Computed values

Meep, on r²SCAN gives rhombohedral Cu3RuO6 (space group #148) an extinction ratio of the wire-grid polariser at a wavelength of 248 nm of 17.2 dB and a WGP transmission T (λ = 248 nm) of 44 %.